Simulation summary

CaV2O6 (C2/m), +1% axial strain in the [001] direction; vdW-DF2; calculated smallest direct gap: 2.570 eV
Cd2SeTe (P-4m2), -2.25% axial strain in the [001] direction; CHGNet 0.3.0 (machine-learned potential); volume: 33 Å³ per atom